HgZn3Se4 (Pmn21), Cd substituting for Hg, 1 in 4
functional: HSE
calculated width of the largest electronic gap close to E_F: 1.769 eV
calculated electronic gap between occupied and empty levels: 1.769 eV